Calculated properties

| Compound | System | Method | Remark | Result |
|---|---|---|---|---|
| isolated system of one neutral magnesium atom and one neutral tungsten atom | lowest potential curve found, separated-atom asymptote set to zero | scalar-relativistic CCSD(T) | not checked against measurements | pair interaction energy at an interatomic distance of 0.25 Å 8433.9 eV; pair interaction energy at an interatomic distance of 0.3 Å 5352.3 eV; pair interaction energy at an interatomic distance of 0.35 Å 3565.1 eV; pair interaction energy at an interatomic distance of 0.4 Å 2476.6 eV; pair interaction energy at an interatomic distance of 0.45 Å 1770.7 eV; pair interaction energy at an interatomic distance of 0.5 Å 1285.7 eV |
| isolated system of one neutral magnesium atom and one neutral lanthanum atom | lowest potential curve found, separated-atom asymptote set to zero | scalar-relativistic r2SCAN | not checked against measurements; r2SCAN's free La atom has a configuration that isn't the lowest in CCSD(T) | pair interaction energy at an interatomic distance of 2.6 Å 0.054 eV; pair interaction energy at an interatomic distance of 2.8 Å -0.344 eV |
| isolated system of one neutral sodium atom and one neutral bromine atom | lowest potential curve found, separated-atom asymptote set to zero | scalar-relativistic r2SCAN | not checked against measurements | pair interaction energy at an interatomic distance of 1.8 Å 0.086 eV; pair interaction energy at an interatomic distance of 2 Å -2.337 eV |
| isolated system of one neutral hydrogen atom and one neutral tungsten atom | lowest potential curve found, separated-atom asymptote set to zero | scalar-relativistic LDA | not checked against measurements | pair interaction energy at an interatomic distance of 0.3 Å 497.9 eV; pair interaction energy at an interatomic distance of 0.35 Å 341.6 eV; pair interaction energy at an interatomic distance of 0.4 Å 242.5 eV |
| an isolated pair of neutral O and Cr atoms | lowest electronic state found, relative to the separate atoms | scalar-relativistic LDA | not checked against measurements | pair interaction energy at an interatomic distance of 0.9 Å 32.25 eV; pair interaction energy at an interatomic distance of 1 Å 16.06 eV; pair interaction energy at an interatomic distance of 1.1 Å 6.107 eV; pair interaction energy at an interatomic distance of 1.2 Å 0.054 eV; pair interaction energy at an interatomic distance of 1.3 Å -3.392 eV; pair interaction energy at an interatomic distance of 1.4 Å -5.386 eV |
| isolated system of one neutral copper atom and one neutral cesium atom | lowest potential curve found, separated-atom asymptote set to zero | scalar-relativistic Hartree-Fock | not checked against measurements; the basis may hold a barely bound electron too tightly | pair interaction energy at an interatomic distance of 0.4 Å 4530.4 eV |
| isolated system of one neutral lithium atom and one neutral iron atom | lowest potential curve found, separated-atom asymptote set to zero | scalar-relativistic Hartree-Fock | not checked against measurements | pair interaction energy at an interatomic distance of 0.07 Å 9746.4 eV; pair interaction energy at an interatomic distance of 0.1 Å 5740.4 eV; pair interaction energy at an interatomic distance of 0.125 Å 4033.5 eV; pair interaction energy at an interatomic distance of 0.15 Å 2974.6 eV; pair interaction energy at an interatomic distance of 0.2 Å 1749.7 eV; pair interaction energy at an interatomic distance of 0.25 Å 1090.4 eV |
| isolated system of one neutral fluorine atom and one neutral rhodium atom | lowest potential curve found, separated-atom asymptote set to zero | scalar-relativistic PBE0 | not checked against measurements | pair interaction energy at an interatomic distance of 0.2 Å 7651.4 eV; pair interaction energy at an interatomic distance of 0.25 Å 4741.2 eV; pair interaction energy at an interatomic distance of 0.3 Å 3083.6 eV; pair interaction energy at an interatomic distance of 0.35 Å 2104.1 eV; pair interaction energy at an interatomic distance of 0.4 Å 1497.1 eV; pair interaction energy at an interatomic distance of 0.45 Å 1094.7 eV |